* β-Si3N4 [P63/m], Se on N's site, in its lowest form at each charge: HSE (remark: a doubtful state; a charge isn't stable at this strain; not checked against measurements) change in formation energy at -2% biaxial strain in the (001) plane (charge -1, Fermi level at the valence band top) 881 meV
* gas-to-solid reaction forming one WSi$_2$(s) from W(CH$_3$)$_6$(g) and 2 SiH$_4$(g), with 4 H$_2$(g) and 6 CH$_3$(g) as by-products: r2SCAN+rVV10//rev-vdW-DF2 (remark: this method missed its lab check, putting depositions too far uphill) electronic reaction energy 5.22 eV, reaction free energy with each gas at 1 bar (200 °C) -0.09 eV, reaction free energy with each gas at 1 bar (300 °C) -1.05 eV, reaction free energy with each gas at 1 bar (400 °C) -2.01 eV
* an isolated pair of neutral Mg and Ge atoms, lowest electronic state found, the interaction energy over the bare nuclei's repulsion: scalar-relativistic r2SCAN (remark: not checked against measurements) screening function (0.2 Å apart) 0.266, screening function (0.25 Å apart) 0.210, screening function (0.3 Å apart) 0.165, screening function (0.35 Å apart) 0.131, screening function (0.4 Å apart) 0.104, screening function (0.45 Å apart) 0.0843
* Pt2Si [I4/mmm], interstitial Si: r2SCAN + transition-state theory with r2SCAN vibrations (remark: this method missed its lab check on diffusion in compounds) log10 of the defect's own diffusion coefficient in cm²/s at 300 °C (in the basal plane) -12.4
* the gas-phase abstraction Ir(EtCp)(cod) + CH3 → Ir(cyclo[C(CHCH3)CHCHCHCH])(cod) + CH4, cod: 1,5-cyclooctadiene: r2SCAN-D4//ωB97X-D3(BJ) (remark: the same calculation in ωB97M-V missed its lab check on transition metals' reaction enthalpies) reaction enthalpy at 298 K -72.3 kJ/mol
* gaseous SnCl3(OtBu)⁺, doublet, cation of: (tert-butoxo)trichlorotin: ωB97X-D3(BJ) (remark: the ion is at best metastable) shortest Sn-Cl distance (center to ligand) 2.239 Å, longest Sn-Cl distance (center to ligand) 2.249 Å, Sn-O distance 2.071 Å, smallest Cl-Sn-Cl angle 115 degrees, largest Cl-Sn-Cl angle 116 degrees, smallest Cl-Sn-O angle 100 degrees
* Σ3 asymmetric tilt GB in fcc Al, (44-5) plane of one grain facing (-2-27) of the other, tilt axis [1-10]: GGA-PBEsol (remark: not checked against measurements) work of separation 1.76 J/m²
* Mo(110) (clean surface), inhibitor layer of pinacolborane (bound by HBpin → BC6H12O2* + ½ H2), 1.54 nm² supercell: RPBE//r2SCAN+rVV10 (remark: r2SCAN+rVV10 missed its lab check on layers' densities and losses; this form may be reached only by further steps) reaction energy per added molecule (from 0 to 0.7 per nm²) -0.14 eV, reaction energy per added molecule (from 0.7 to 1.3 per nm²) 0.02 eV, reaction energy per added molecule (from 1.3 to 2 per nm²) 0.44 eV, reaction energy per added molecule (from 2 to 2.6 per nm²) 0.54 eV